{"formula": "GaAlSb2", "sg": "I-42d", "xc": "MS0", "electron effective mass [m_e]": 0.16}
{"formula": "Pt8Te", "sg": "I4/mmm", "case": "(0 0 1) facet, 5.9-Å-thick slab", "xc": "HSE06", "work function [eV]": 5.5}
{"formula": "CsIBr2", "sg": "R-3m", "case": "(10-10) facet, 14.8-Å-thick slab", "xc": "HSE12", "calculated band gap [eV]": 3.3}
{"formula": "Sr3CaAl8", "sg": "Cm", "case": "neutral Al vacancy (V_Al) (site 1 of 4), 36-atom supercell, referenced to the pure elements", "xc": "r²SCAN+SOC", "remark": "doubtful: it includes the strain energy of another functional's geometry", "formation energy [eV]": 1.4}
{"formula": "AgCuIn2S4", "sg": "I-42m", "xc": "r2SCAN", "formation energy [eV/atom]": -0.6}
{"formula": "In2GaP2As", "sg": "P-3m1", "xc": "PET-OMat-S (machine-learned potential)", "lowest optical phonon at the zone centre (negative if imaginary) [cm⁻¹]": 36.98}
{"formula": "AuCuIn2Sn4", "sg": "P3m1", "case": "neutral antisite In on the Au sublattice (In_Au), calculated in a cell of 32 atoms", "xc": "SG4", "remark": "doubtful: the cell, or its vacuum, may be too small for this result", "density of states within about 0.4 eV of the Fermi level [states/eV per atom]": 0.433}
{"formula": "MgTi2Ir2Co2Al", "sg": "P-4m2", "case": "Cd replacing Al (Cd_Al), site fraction 1/4", "xc": "PBEsol", "density of states within about 0.4 eV of the Fermi level [states/eV per atom]": 0.454, "spin polarisation near the Fermi level [%]": 32.04, "net spin moment of the cell [μB]": 2.924, "largest spin moment on one atom [μB]": 0.472}
{"formula": "La2Se3S", "sg": "Imm2", "xc": "HSE06", "calculated band gap [eV]": 2.0}
{"formula": "Sc5C", "sg": "R-3m", "case": "O replacing C (O_C), site fraction 1/4", "xc": "PBEsol", "density of states within about 0.4 eV of the Fermi level [states/eV per atom]": 1.265}
{"formula": "Ta2Nb4Si5", "sg": "C2/c", "case": "W substituting for Ta, 1 in 8", "xc": "PBEsol", "density of states within about 0.4 eV of the Fermi level [states/eV per atom]": 0.521}
{"formula": "alpha-Ti", "sg": "P6_3/mmc", "case": "Sb on a lattice site (Sb_Ti), site fraction 1/36", "xc": "PBEsol", "density of states within about 0.4 eV of the Fermi level [states/eV per atom]": 1.280}